## RbGe4Nb16Te16 in P4/m
r2SCAN+rVV10 results
net moment: 0.00 μB/atom